Calculated properties

Task: estimate the HSE result for the (110) surface of Ta3VW4 in P4/mmm (11.2 Å film).
Answer: theoretical band gap 0.00 eV